First-principles data

DFT-PBEsol gives ordered ZnSnSb1.5P0.5 in P1, #1 a ΔH_mix relative to ZnSnSb2 (I-42d) and ZnSnP2 (I-42d) of 18.43 meV per atom.